Within r²SCAN, a Zn atom (bonded to 4 O; 3.67 Å from the defect) at an O vacancy (charge 0; the missing O was bonded to 1 In and 2 Ga; nearest metals Ga at 1.6 Å, In at 1.7 Å, Ga at 2.5 Å, Zn at 3.0 Å and Ga at 3.5 Å) in amorphous InGaZnO4 with a low mass density of 5.53 g cm⁻³ (remark: such values missed their lab check; a learned potential made the glass) is found to have a zinc-67 quadrupolar coupling C_Q of -14.9 MHz and an asymmetry ηQ of the quadrupole coupling tensor of 0.59.